DFT results

When Mo3Mn8In (space group P-4m2) is calculated with r2SCAN, the total magnetic moment per atom is 0.00 μB per atom.
We ran r2SCAN on WCu (space group P-1) and found that its total magnetic moment per atom is 0.00 μB per atom.